Calculated properties

* monoclinic Sc2CuAgSe4 (space group Cm, No. 8), at 3 GPa: DFT (r2SCAN) (remark: without LO-TO splitting) top optical phonon 289 cm⁻¹